| Compound | System | Method | Remark | NQCC C_Q for ²H [MHz] | Asymmetry parameter of the nuclear quadrupole interaction |
|---|---|---|---|---|---|
| low-density amorphous InGaZnO₄ (4.75 g/cm³) | H atom (neighbours Ga at 1.54 Å (which has 3 O); nearest O at 2.80 and 2.81 Å) at interstitial H (charge -1; as H on metal; nearest metals Ga at 1.5 Å, Ga at 3.6 Å, Ga at 3.6 Å and Zn at 3.9 Å) | HSE06 on r2SCAN geometries | such values missed their lab check, which had only other elements; a learned potential made the glass; usually not the lowest form at this charge | 0.079 | 0.01 |